Computed values

Within LAK ΔSCF on r2SCAN geometries, an O atom (neighbours Zn at 1.95 Å (which has 4 O), In at 2.02 Å (5 O), In at 2.04 Å (4 O); 2.39 Å from the defect) at an O vacancy (charge +2; the missing O was bonded to 3 In and 1 Zn; nearest metals In at 2.3 Å, Zn at 2.5 Å, In at 2.7 Å, In at 3.2 Å and In at 3.3 Å) in amorphous In-Zn oxide (In:Zn = 1:2) (remark: not checked against measurements; a learned potential made the glass; without the cell's charged background, about 0.2 eV higher per unit of positive charge) is found to have a ΔBE(O 1s) relative to the O mean in the defect-free film of 0.28 eV.
Within DFT-r2SCAN, V_O–H complex with a single H in low-density a-InGaZnO4 (density 5.53 g/cm³) (total charge +1, r(H–Ga) = 1.72 Å, r(H–Zn) = 1.78 Å, r(H···O) = 2.64 Å to the nearest O) (remark: a learned potential made the glass; this method's wavenumbers just missed their lab check) is found to have a maximum harmonic vibrational wavenumber of H of 1322 cm-1 and a Bader charge of the hydrogen atom of -0.45 e.
adsorbed AlCl3 on amorphous HfO2 at an OH coverage of 6.7 groups per nm² (adsorbed as the whole molecule, 0.84 per square nanometre) was studied in RPBE-D3//r2SCAN+rVV10 (remark: not checked against measurements; one small patch, and a learned potential made the glass; a bond of the surface opens), where its adsorption energy relative to ½ Al2Cl6 equals -1.90 eV.
the gas-phase reaction SiEt(OMe)3 → Si(OMe)3 + Et was studied in r2SCAN-D4//PBE0-D3(BJ), where its bond dissociation enthalpy at 298 K equals 352.1 kJ/mol.
A C atom (bonded to 3 H and N; one of 3 alike) of gaseous trimethylamine (NMe3) (isolated molecule) was studied in r2SCAN ΔSCF on r2SCAN+rVV10 geometries, where its carbon 1s ionisation energy referred to the vacuum level and calibrated against one measured line equals 291.27 eV, its C 1s CLS relative to C coordinated to 4 H in an isolated CH4 molecule equals 0.43 eV, its C 1s binding-energy shift excluding final-state relaxation, relative to C coordinated to 4 H in gaseous CH4 equals 0.94 eV and its final-state relaxation contribution to the C 1s chemical shift from carbon bonded to 4 hydrogen atoms in the free CH4 molecule equals -0.51 eV.
Within r2SCAN+rVV10, the reaction FC6H4NH2 → C6H5FN* + H* (by N-H scission) on bare Ru(0001) (1.01 nm² cell) (remark: this method missed its lab check on barriers) is found to have an ETS − EIS, with the adsorbed state as initial state (IS) of 1.00 eV and a TS energy relative to separated reactants of -2.35 eV.
W(110) with adsorbed Al(CH3) was studied in rev-vdW-DF2, where its nearest-neighbour Al_ads–W_surf distance equals 2.65 Å, its Al–C bond distance in the adsorbate equals 1.96 Å and its C–H bond distance in the adsorbate equals 1.10 Å.
Si-precovered Mo(110) (16.9 Si per nm²) with adsorbed SiO (lateral cell area: 1.12 nm²) was studied in optB88-vdW//rev-vdW-DF2 (remark: the same calculation in rev-vdW-DF2 missed its lab check on clean surfaces), where its chemisorption or physisorption energy (negative if bound) equals -2.02 eV and its adsorption energy penalty vs. the clean surface (positive = weaker binding) equals 1.24 eV.
the gas-phase dissociative ionization e⁻ + InMe2(nPr) → InMe2⁺ + nPr + 2 e⁻ was studied in CCSD(T)//ωB97X-D3(BJ) (remark: not checked against measurements), where its thermodynamic threshold energy at 0 K equals 8.43 eV.
RhMg2 (No. 139) was studied in PBEsol + Boltzmann transport (remark: the same calculation in r2SCAN missed its lab check), where its ρa(373 K), phonon-limited equals 8.87 μΩ·cm, its electrical resistivity due to phonon scattering at 373 K, current along c equals 6.55 μΩ·cm and its ρph,avg at 373 K (average over directions) equals 7.93 μΩ·cm.
Within transition-state theory on r2SCAN+rVV10 (no better than guessing on published processes), the initial uptake of HfCl4 after the inhibitor (dimethylamino)trimethylsilane (100 Pa; a full layer wherever it stays) on bare Cu(111) versus bare amorphous Al2O3 (precursor at 10 Pa) (remark: this method missed its lab check on sticking probabilities; first steps on ideal surfaces, not a film's selectivity; one patch of a glass that a learned potential made; the limits are for a further step that takes 1 s or no time; this approach missed its lab check on selectivity; uptake on bare Al2O3 may be too high) is found to have a lower limit of log10 of the uptake rate on Cu(111) over that on bare Al2O3 (150 °C) of -3.0, a lower limit of log10 of the uptake rate on Cu(111) over that on bare Al2O3 (250 °C) of -5.5, a lower limit of log10 of the uptake rate on Cu(111) over that on bare Al2O3 (350 °C) of -7.2, a upper limit of log10 of the uptake rate on Cu(111) over that on bare Al2O3 (150 °C) of 0.0, a upper limit of log10 of the uptake rate on Cu(111) over that on bare Al2O3 (250 °C) of 0.0 and a upper limit of log10 of the uptake rate on Cu(111) over that on bare Al2O3 (350 °C) of 0.0.
Within B2GP-PLYP-D3(BJ)//ωB97X-D3(BJ), the gas-phase ion-pair dissociation e⁻ + SiHFI → SiFI⁺ + H⁻ + e⁻ (remark: not checked against measurements) is found to have a thermodynamic threshold energy at 0 K of 10.76 eV.
sulfur-doped InAs (F-43m) with a dopant concentration of 5.6×10²⁰ atoms/cm³ (3.12% of the arsenic replaced) (ordered neutral dopants, r2SCAN+rVV10 lattice parameters of the pristine host, spin-orbit coupling neglected) was studied in HSE06 on r2SCAN geometries (remark: not checked against measurements), where its scattering potential of the dopant for conduction electrons (product of cell volume and r.m.s. matrix element, wave vector change 0.90 Å⁻¹, 1.27 eV from the band edge) equals 98 eV Å³.
Within rev-vdW-DF2 on r2SCAN+rVV10 geometries, one Xe atom in Si4O5N2 (amorphous) (at one supercell's bottleneck, ringed by 6 Si, 1 N and 5 O atoms and centred 1.95 Å from the nearest atom of the empty host, with a closest Xe–O contact of 2.69 Å) (remark: not checked against measurements; a learned potential made the glass) is found to have a bottleneck energy of the easiest permeation path through the glass, relative to the permeant in vacuum of 4.33 eV and a percolation barrier for diffusion through the glass, measured from the deepest site of 4.44 eV.
dissociative ionization of gaseous N2H4 into N2H3 + H⁺ + 2 e⁻ by electron impact (parent molecule: hydrazine) was studied in r2SCAN-D4//ωB97X-D3(BJ), where its thermodynamic threshold energy at 0 K equals 16.82 eV.
The reaction O-H* + SiH4 → O-SiH3* + H2 on amorphous Al2O3 film surface with an areal OH density of 7.2/nm² (1.11 nm² periodic slab, gas held at 10 Pa) was studied in transition-state theory on ωB97M-V//r2SCAN+rVV10 (remark: r2SCAN+rVV10 missed its lab check on sticking probabilities; a higher saddle may lie on the way; an unconfirmed saddle; an upper limit; from a constrained structure, not a true saddle; includes a surface proton's move; one patch of a glass that a learned potential made; other bonds change too; the slab has a lower form), where its common logarithm of the net per-site reaction rate in s⁻¹ at 150 °C, competition from other reactions ignored equals -5.0, its common logarithm of the net per-site reaction rate in s⁻¹ at 250 °C, competition from other reactions ignored equals -3.8, its common logarithm of the net per-site reaction rate in s⁻¹ at 350 °C, competition from other reactions ignored equals -2.9 and its common logarithm of the net per-site reaction rate in s⁻¹ at 450 °C, competition from other reactions ignored equals -2.3.
Within DFT-HSE06, hydrogen at an interstitial site (H_i) in GeSi3 (No. 115) (ordered alloy) (remark: a lower state may be missing; this method missed its lab check) is found to have a maximum stable charge state of 1 e and a lowest stable charge state of -1 e.
Within ωB97M-V/SMD//B3LYP-D4, the aqueous oxidation of the Si-Si bond of SiH-Si under the dimer of a nine-atom cage cut from Si(100) and capped with H (a cluster model of silicon) by H2O2 (3 additional explicit water molecules, 1 M etchant, single-step oxidation, alternative to the lowest pathway found) (remark: this method missed its lab check) is found to have a Gibbs free energy of activation ΔG‡ at 25 °C for the greatest climb from the reactants or any previously reached minimum of 133.7 kJ/mol.
Within DFT-PBEsol, pseudomorphic V on bare θ-TaN(0001), ending in Ta (remark: the same calculation in r2SCAN+rVV10 missed its lab check on wetting; the program warned about an electronic state; a layer relaxed to another structure in this method) is found to have an adsorption energy per atom of the first monolayer, free-atom reference (positive = exothermic) of 5.72 eV.
Carbon at the nitrogen position (C_N) in wurtzite AlN (No. 186) (-1 charge state, excluding phonon scattering by free carriers, isotropic average) was studied in PBEsol (partly with r2SCAN force constants) + T-matrix and Boltzmann transport (remark: the same calculation in r2SCAN missed its lab check on dopants that give free carriers; the defect's scattering is probably a little low; the change in the bonds probably reaches beyond the atoms calculated), where its kL (300 K, defect conc. 1e17 cm⁻³) equals 313 W m⁻¹ K⁻¹, its κ_lat(300 K) at a defect concentration of 1×10¹⁸ cm⁻³ equals 312 W m⁻¹ K⁻¹, its κL at 300 K with 1 × 10¹⁹ defects/cm³ equals 307 W m⁻¹ K⁻¹, its kph (300 K, defect conc. 1e20 cm⁻³) equals 270 W m⁻¹ K⁻¹ and its κ_lat(300 K) at a defect concentration of 1×10²¹ cm⁻³ equals 159 W m⁻¹ K⁻¹.
the gas-phase reaction GeCl3(NHEt) → GeCl3(NH2) + C2H4 was studied in transition-state theory on r2SCAN-D4//PBE0-D3(BJ) (remark: not checked against measurements), where its log10(k∞/s⁻¹) at 200 °C equals -16.8, its log10(k∞/s⁻¹) at 300 °C equals -11.5 and its log10(k∞/s⁻¹) at 400 °C equals -7.7.
Within ωB97M-V/SMD//B3LYP-D4 with 12 explicit outer waters, the aqueous equilibrium [Hf(OH)4(H2O)2] + HSO4⁻ + H⁺ ⇌ [Hf(SO4)(OH)2(H2O)3] + H2O (ligand, in any protonation state: sulfate) (remark: not checked against measurements, and ωB97M-V/SMD's mean absolute error on binding constants is 1.8 log units) is found to have a log K at 25 °C of 11.2 and a standard Gibbs free energy change for the reaction at 25 °C of -63.9 kJ/mol.
One impact of a neutral 35 eV Ar atom on Si(100)-(2×1):Cl with one Cl per dimer Si atom (incident along the normal, aimed at a point 0.1 Å from the highest Si atom, on a line that passes 0.75 Å from Cl 1.9 Å above the top and 0.10 Å from Si at the top, slab at 0 K, depths below the host's highest atom, negative above it) was studied in r2SCAN molecular dynamics (remark: one trajectory, not a mean), where its rise in potential energy 1 fs into the simulation equals -0.01 eV, its rise in potential energy 6 fs into the simulation equals 0.08 eV, its rise in potential energy 11 fs into the simulation equals 1.09 eV, its rise in potential energy 16.2 fs into the simulation equals 6.71 eV, its rise in potential energy 21.1 fs into the simulation equals 14.34 eV and its rise in potential energy 22.6 fs into the simulation equals 14.46 eV.
Within DFT-PBEsol, the band of the N-H stretch of weakly hydrogen-bonded NH bonded to two Si (one mode per cell) at the reacting site after the step N-MoF5* + NH3 → N-MoF4(NH2)* + HF (earlier: MoF6 binds at N-H and loses F as HF; one surface proton had also moved) on NH2/NH-terminated β-Si3N4(0001) (6.0 NH2 nm⁻², 6.0 NH nm⁻²) (A_cell = 1.5 nm²) (remark: not checked against measurements; the product may have lower forms) is found to have an IIR per cell (E ⊥ surface) of 7.7 km/mol.